DFT results

[ωB97M-V//ωB97X-D3(BJ)] gas-phase formation of MoHF5 and Al(CH3)2F from MoF6 and AlH(CH3)2 via ligand exchange (remark: not checked against measurements): transition-state enthalpy at 298 K (relative to the separated reactants, singlet path, step 2 of 2) = -119.5 kJ/mol
[vdW-DF2] [Al(NMe2)3]2 adsorbed on bare Cu(111), coverage 0.67 per nm², intact (remark: the same calculation in r2SCAN+rVV10 missed its lab check): adsorption energy (negative if bound) = -0.80 eV
[r²SCAN+rVV10//rev-vdW-DF2] reaction Pt(cod)* → Pt(cyclo[CH2CH2CHCHCH2CHCHCH])* + H* on Si-terminated PtSi(011) (axes b < a < c), cod: 1,5-cyclooctadiene (remark: this method puts whole depositions too far uphill): reaction energy (each species adsorbed separately) = -0.80 eV
[harmonic transition-state theory on optB88-vdW//rev-vdW-DF2] reaction MoCp(CO)2(NO)* → MoCp(CO)(NO)* + CO* on Mo(110) precovered with 11.4 O per nm², slab area 1.75 × 10⁻¹⁴ cm² per cell (remark: the same calculation in rev-vdW-DF2 missed its lab check on clean surfaces' barriers; the layer rearranges into a higher form than its reference, and a lower one may exist; the layer has a lower arrangement that the search missed; the barrier may be too high, as the path starts above the reactants' lowest state): log10 of the forward rate constant in s⁻¹ (200 °C) = -0.8, log10 of the forward rate constant in s⁻¹ (300 °C) = 1.5, log10 of the forward rate constant in s⁻¹ (400 °C) = 3.0, log10 of the backward rate constant in s⁻¹ (300 °C, per site at unit coverages) = -2.6
[HSE06 ΔSCF on r²SCAN+rVV10 geometries] TMS-functionalized α-cristobalite SiO2(101) with 2.4 O-TMS and 2.4 OH per nm², C atom (in C6H10; bonded to 3 H and C; one of 2 alike) of reacted 3-hexyne (turned into C7H13 (with CH3 from the slab, on Si)), at a coverage of 0.61/nm² (remark: not checked against measurements; one of several forms of this termination; other products may be lower): core-level C 1s binding-energy shift (relative to C bonded to 3 H and C in gaseous hexyne) = -1.48 eV
[RPBE//rev-vdW-DF2] NH adsorbed on Ru/Si-terminated CsCl-type RuSi(110), slab area 0.97 × 10⁻¹⁴ cm² per cell (remark: not checked against measurements; the surface itself rearranges; lies above a mixture of thinner and denser layers in rev-vdW-DF2): mean formation energy per adsorbate (9.3 per nm², against NH3(g) and H2(g)) = 0.54 eV, mean formation energy per adsorbate (13.4 per nm², against NH3(g) and H2(g)) = 0.70 eV
[r²SCAN+rVV10] native copper oxide modeled as Cu2O(100) with 5.6 bridging OH nm⁻², HfCl4 adsorbed on a full inhibitor layer of acetic acid (bound by AcOH + OH* → C2H3O2* + H2O; 5.6 per nm²), less one molecule per cell,, 1.43 nm² of surface per supercell (remark: not checked against measurements; includes a rearrangement of the surface): molecular adsorption energy (negative if bound) = -1.87 eV
[RPBE] single rhodium atom on the (0001) face of ruthenium, prior to any reaction with the substrate (remark: the same calculation in r2SCAN+rVV10 missed its lab check): binding energy against the free atom (positive if bound) = 4.37 eV
[DFT (LDA)] zinc blende AlN with Ca on 25% of the cation sites and V on 12.5% of the cation sites, stress-free, one quasi-random Al30Ca12V6N48 cell (remark: not checked against measurements): lattice constant a = 4.542 Å
[DFT-r2SCAN] corundum (Al2O3), H(i)–F(O), q = -2 (remark: such values missed their lab check, which had only other elements): initial-state Al 2p binding-energy shift from the perfect crystal (one atom 1.2 Å from the defect's centre) = -1.50 eV, initial-state Al 2p binding-energy shift from the perfect crystal (one atom 1.9 Å from the defect's centre) = -0.74 eV, initial-state Al 2p binding-energy shift from the perfect crystal (one atom 2.2 Å from the defect's centre) = -1.27 eV, initial-state Al 2p binding-energy shift from the perfect crystal (one atom 2.5 Å from the defect's centre) = -1.38 eV, initial-state Al 2p binding-energy shift from the perfect crystal (one atom 2.9 Å from the defect's centre) = -0.45 eV
[r²SCAN+rVV10] Ti(NMe2)4 adsorbed on bare AlN(10-10), non-dissociative adsorption, θ = 0.59 nm⁻² (remark: not checked against measurements; partly dissociated, with a bond stretched by over 18%): adsorption energy (negative if bound) = -4.73 eV
[ωB97M-V//ωB97X-D3(BJ)] gaseous Te(SH), name: (sulfanyl)tellurium: Te 5p share of the extra electron's orbital in the relaxed anion = 86 %, S 3p share of the extra electron's orbital in the relaxed anion = 13 %, root-mean-square radius of the extra electron's orbital in the relaxed anion = 1.9 Å